DFT results

Task: estimate the GGA-PBE result for bismuth vanadium oxide (BiVO3) (P4mm).
Answer: density of states within about 0.2 eV of the Fermi level 0.404 states/eV per atom and spin polarisation near the Fermi level 83.91 %

Q: What does WC give for gold magnesium germanide (Au4MgGe) (P-6m2)?
A: The density of states within about 0.2 eV of the Fermi level is 0.357 states/eV per atom.